Calculated properties

| crystal | space group | case | method | density of states within about 0.4 eV of the Fermi level [states/eV per atom] |
|---|---|---|---|---|
| ScZrTi2P2 | I4mm | - | PBEsol | 0.714 |
| MgPdGa | P-6m2 | neutral Ga-on-Pd antisite, 36-atom cell | r2SCAN+SOC | 0.312 |